FeCo2Mn [Pmmm] by PET-OMat-S (machine-learned potential) -> ΔHf 0.0 eV per atom
SrNiBi4 [Pmma] by PBE -> ΔHf -0.2 eV per atom